We ran r²SCAN+rVV10 on TcSbO2F8 (space group P21/c) and found that its n(Tc 4d) per atom summed over filled states is 4.1, its Tc 4d-band center vs. VBM (occupied states) is -4.35 eV, its n(Sb 5s) per atom summed over filled states is 0.6, its Sb 5s-band center vs. VBM (occupied states) is -7.00 eV, its n(Sb 5p) per atom summed over filled states is 0.8 and its Sb 5p-band center vs. VBM (occupied states) is -3.57 eV. We ran r2SCAN meta-GGA on xonotlite (Ca<sub>6</sub>Si<sub>6</sub>O<sub>17</sub>(OH)<sub>2</sub>) (space group P-1) and found that its conduction-band effective mass 3° off the bc-plane normal is 0.51 mₑ, its m<sub>e</sub>* at 3° from b is 0.53 mₑ and its electron m* at 5° relative to the a–b plane normal is 0.55 mₑ. We ran r²SCAN+U+rVV10 on Rb<sub>4</sub>Cu<sub>3</sub>PuCl<sub>12</sub> (space group Fmmm) and found that its total magnetic moment per atom is 0.2 μ_B/atom. When CoNi5Pd12 (space group Cmmm) is calculated with r2SCAN meta-GGA, the m(Co) is 2.34 μB.